Calculated properties

We ran r2SCAN meta-GGA on TiHf5C6 in P-3m1 and found that its shear modulus of elasticity is 191 GPa and its modulus of elasticity in tension is 455 GPa.

When the Fe16Rb4GeTe19 (150) surface in C2 is calculated with r2SCAN meta-GGA (remark: may be polar), the surface energy per unit area is 0.33 J/m2.

We ran r²SCAN+rVV10 on Cs9PTe3 in Pm-3m and found that its K0 is 13 GPa.

When the Nb12Si11B (110) surface in Amm2 is calculated with DFT (PBEsol), the surface energy per unit area is 1.93 J/m2.

We ran r2SCAN meta-GGA on Ti3MnO6 in R3 and found that its density is 4.65 g cm⁻³, its ΔE vs. competing phases is 20 meV/atom, its crystal binding energy relative to isolated atoms is 6.41 eV per atom and its N(EF) is 0.22 per eV per atom.

We ran r2SCAN meta-GGA on Sc6Se5 in C2/m and found that its magnetization M is 0.00 μB/atom.

When the ZrSc4C4 (001) surface in I4/m is calculated with r2SCAN meta-GGA, the surface energy per unit area is 1.27 J/m2.

When the MoTi7N8 (100) surface in Fm-3m is calculated with r2SCAN meta-GGA (remark: on the Ti3MoN4 side of (100), O next to Mo, H to Mo and N), the ΔE‡_diss(H2O*, r²SCAN) is 0.36 eV and the ETS for H2O dissociation in r2SCAN is -0.36 eV.

When Mo6K2Se3S3 in P-6 is calculated with r²SCAN+rVV10, the magnetization M is 0.00 μB/atom.

When InY7N7 in P4/mmm is calculated with r2SCAN meta-GGA, the cell volume per atom is 15.5 A^3/atom.

When IrRhRb3I9 in P-6m2 is calculated with HSE06 hybrid DFT, the calculated direct band gap is 1.87 eV and the calculated SOC-corrected band gap is 1.62 eV.

When Cu6RbO8 in Pmmm is calculated with r2SCAN meta-GGA, the formation enthalpy is -0.79 eV per atom.

We ran r²SCAN+rVV10 on BeS2O7 in P-421m and found that its shear modulus of elasticity is 24 GPa and its modulus of elasticity in tension is 59 GPa.

We ran r²SCAN+rVV10 on Ti10CsGe10Sb10 in I4/mmm and found that its cell volume per atom is 19.8 A^3/atom.

We ran r2SCAN meta-GGA on the HfLuLaCaO6 (010) surface in Pc and found that its ionization energy is 6.05 eV.

We ran r2SCAN meta-GGA on the (0001) surface of Ca2YAu2O4Cl in P-3m1 (another cut) (remark: may be polar) and found that its surface energy per unit area is 1.81 J/m2.

We ran r2SCAN meta-GGA on the (221) surface of Ca3CdF8 in Pm-3m and found that its surface energy per unit area is 0.60 J/m2.

When CsCl-type rhodium aluminide is calculated with r²SCAN, from the Fermi surface, the direction-averaged plasma frequency is 5.06 eV.

We ran r2SCAN meta-GGA on Ag8Al7TcF32 in P-1 and found that its formation enthalpy is -2.83 eV per atom.

When Tc2Mo4K3Sb3Se3 in Amm2 is calculated with HSE06 hybrid DFT, the calculated band gap is 0.62 eV.

When CoLuP in Pnma is calculated with r2SCAN meta-GGA, the K0 is 145 GPa.

We ran r²SCAN+rVV10 on In4Li3KTe8 in P-4 and found that its calculated band gap is 1.73 eV.

When TlCsTe2 in C2/c is calculated with r²SCAN+rVV10, the area-weighted mean surface energy from the Wulff construction is 0.27 J/m2, the Wulff area fraction of the main facet family is 26 %, the equilibrium morphology flatness is 1.28, the elongation ratio of the Wulff shape is 1.03, the sphericity (Wulff construction) is 0.93 and the formation energy of a 5-nanometer particle is -0.583 eV per atom.

When AlSi3As4 in P4332 is calculated with HSE06 hybrid DFT, the calculated direct band gap is 1.97 eV, the calculated SOC-corrected band gap is 1.81 eV, the density is 3.63 g cm⁻³ and the ΔE vs. competing phases is 114 meV/atom.